{"formula": "Tl2Co(H2P2O7)2·2H2O", "sg": "No. 2", "xc": "r2SCAN+U and HSE06", "static dielectric constant ε_0": 7.9}
{"formula": "NdP5 (neodymium phosphide)", "sg": "No. 11", "xc": "DFT-r2SCAN", "static dielectric constant ε_0": 13.5}
{"formula": "fluorapatite (calcium fluoride phosphate)", "xc": "DFT-r2SCAN", "static dielectric constant ε_0": 9.8, "observed": "static permittivity 7.62 (apatite, along c)"}
{"formula": "YInSeS", "sg": "No. 187", "xc": "r2SCAN and r2SCAN+rVV10", "static dielectric constant ε_0": 33.2}